Simulation summary

## monoclinic HfO2, vacancy–hydrogen complex (v(Hf)–H(i)), charge -1, atom: O with 1 H at 0.97 Å and 2 Hf at 2.07 to 2.14 Å, 1.0 Å from the defect
r²SCAN results
O Bader charge q (ground state): -1.33 e
change in O Bader charge relative to the perfect crystal: -0.04 e

## (101) face of alpha-cristobalite SiO2 carrying 4.9 hydroxyls per square nanometre as single silanols, O atom (in a molecule with no bond to the surface; bonded to C; accepting 2 H bonds from O) of intact adsorbed 2,2,6,6-tetramethyl-3,5-heptanedione (enol), coverage 0.61 per nm²
r²SCAN on r²SCAN+rVV10 geometries results
ground-state QTAIM charge of O: -1.20 e
O Bader charge (core-hole state, incl. hole charge): -0.72 e
Bader electrons gained by the adsorbate upon core-hole creation (overestimates the charge transfer): 0.07

## α-Al2O3 [R-3c], La on Al's site next to interstitial H, charge -1
r²SCAN results
q_Bader(O) for one atom 1.7 Å from the defect center: -1.59 e
q_Bader(O) for one atom 1.9 Å from the defect center: -1.62 e
q_Bader(Al) for one atom 2.1 Å from the defect center: 2.50 e
q_Bader(O) for one atom 2.4 Å from the defect center: -1.67 e
q_Bader(Al) for one atom 2.5 Å from the defect center: 2.50 e
average Bader charge of 2 O atoms 2.5 Å from the defect center: -1.60 e

## amorphous InGaZnO4 surface with OH at an areal density of 6.9 nm⁻², surface O atom (bonded to Zn, and to Mo of the adsorbate; 0.2 Å below the adsorbate-free surface's top heavy atom) beside intact adsorbed MoF6, coverage 0.86 per nm²
r²SCAN on r²SCAN+rVV10 geometries results
remark: one small patch, and a learned potential made the glass; the surface is metastable, as it has a lower form; at best metastable, as a reacted form is lower; a bond of the surface opens
ground-state QTAIM charge of O: -0.96 e